First-principles data

When AsTaTe4 in Cmmm (at 0.5 GPa) is calculated with PBE+SOC, the density of states within about 0.2 eV of the Fermi level is 0.445 states/eV per atom.
When trigonal Pt1 S6 Sn1 Ta1 in P3m1, #156 (at 3 GPa) is calculated with vdW-DF-cx, the density of states within about 0.2 eV of the Fermi level is 0.232 states/eV per atom.
When CuPb2Sn2 in Ccc2 is calculated with LAK, the density of states within about 0.2 eV of the Fermi level is 0.492 states/eV per atom.
When rhombohedral C3 Ge1 Hf3 Sn1 in R3m, #160 is calculated with DFT (PBE), the density of states within about 0.2 eV of the Fermi level is 0.240 states/eV per atom.
We ran DFT (PBE) on orthorhombic Co1 Ni1 Pt2 in Cmmm, #65 (+2% biaxial strain parallel to (010)) and found that its density of states within about 0.2 eV of the Fermi level is 1.315 states/eV per atom, its mean Fermi velocity is 2.812 10⁵ m/s, its spin polarisation near the Fermi level is -67.89 %, its largest spin moment on one atom is 1.984 μB, its energy relative to the unstrained cell is 8.540 meV/atom and its mean in-plane stress, positive in tension is 4.780 GPa.
We ran DFT-LDA on rock-salt TiN in Fm-3m (+1.5% biaxial strain in the (110) plane) and found that its density of states within about 0.2 eV of the Fermi level is 0.406 states/eV per atom, its mean Fermi velocity is 7.189 10⁵ m/s, its energy relative to the unstrained cell is 8.164 meV/atom and its mean in-plane stress, positive in tension is 9.338 GPa.
When orthorhombic C1 Si7 in Amm2, #38 (+2.4% biaxial (100) strain at constant perpendicular cell length) is calculated with LAK, the density of states within about 0.2 eV of the Fermi level is 0.029 states/eV per atom.
When tetragonal Co2 Nb1 Ni1 in P4/mmm, #123 is calculated with r2SCAN meta-GGA, the density of states within about 0.2 eV of the Fermi level is 1.176 states/eV per atom, the mean Fermi velocity is 2.712 10⁵ m/s, the spin polarisation near the Fermi level is -55.37 % and the largest spin moment on one atom is 1.854 μB.